Calculated properties

Calculations on a (110) slab of tetragonal La4AgCu3O4Se4 (P-42m) with r2SCAN meta-GGA yield a surface energy of 1.1 J/m².